Calculated properties

FeCo3 [Pmma] was studied in r2SCAN, where its μ0M equals 2.24 T and its electron spin polarisation at εF equals -65 %.
GaMnAg₂S₄ [I4̄] was studied in r2SCAN, where its μ0M equals 0.27 T and its electron spin polarisation at εF equals 100 %.
Within r2SCAN, Cu2InF6 [Pnnm] is found to have a μ0M of 0.095 T.
Within r2SCAN+rVV10, C2H12CuN8O8 [C2/c] is found to have a μ0M of 0.043 T.
AmFeCaO₄ [Cmc2₁] was studied in r2SCAN+U, where its μ0M equals 0.78 T.
Au₃Pd₁₂Nb [P4/mmm] was studied in r2SCAN, where its μ0M equals 0.049 T and its electron spin polarisation at εF equals -18 %.
Within r2SCAN, Sn₃Rh₄Ba₂Sb [P4̄m2] is found to have a μ0M of 0.012 T and an electron spin polarisation at εF of 19 %.
Within r2SCAN, Ga₂AgRh₄Fe [P4/mmm] is found to have a μ0M of 0.50 T and an electron spin polarisation at εF of -31 %.
PbTa3(PO4)6 [R3] was studied in r2SCAN, where its μ0M equals 0.024 T.
Within r2SCAN, Cr3FeAl2 [P4mm] is found to have a μ0M of 0.26 T and an electron spin polarisation at εF of -2 %.
Within r2SCAN+U+rVV10, CrTl₂Cl₆ [Fm3̄m] is found to have a μ0M of 0.11 T and an electron spin polarisation at εF of 91 %.
Al₅Ti₃ [Cmmm] was studied in r2SCAN, where its μ0M equals 0.074 T and its electron spin polarisation at εF equals -29 %.
Ru₃MnHf₄ [P4/mmm] was studied in r2SCAN, where its μ0M equals 0.022 T and its electron spin polarisation at εF equals -45 %.
U₂TlCs₃Te₆ [C2/m] was studied in r2SCAN+rVV10, where its μ0M equals 0.094 T and its electron spin polarisation at εF equals 100 %.
Within r2SCAN, AuTcP₂O₈ [P1̄] is found to have a μ0M of 0.15 T.
Within r2SCAN+rVV10, ScLaSb [I4/mmm] is found to have a μ0M of 0.24 T and an electron spin polarisation at εF of 25 %.
Pu₃Tl₂LiO₁₂ [R3̄m] was studied in r2SCAN, where its μ0M equals 0.039 T.
Co₉FeCr₂ [P4/mmm] was studied in r2SCAN, where its μ0M equals 0.91 T and its electron spin polarisation at εF equals -81 %.
SnYSr₂O₆ [P2₁/c] was studied in r2SCAN, where its μ0M equals 0.080 T and its electron spin polarisation at εF equals -100 %.
Sc₂NiB₄O₁₀ [P2₁/c] was studied in r2SCAN+U, where its μ0M equals 0.17 T.
Within r2SCAN+U, V₂TiMnO₆ [P1] is found to have a μ0M of 0.11 T.
CuC12N4H8Br2 [P-1] was studied in r2SCAN+rVV10, where its μ0M equals 0.037 T.
Tl2AgMnCl6 [I4/m] was studied in r2SCAN+U+rVV10, where its μ0M equals 0.19 T and its electron spin polarisation at εF equals 100 %.
Within r2SCAN, CoNi₃S₄ [P4̄3m] is found to have a μ0M of 0.13 T and an electron spin polarisation at εF of 56 %.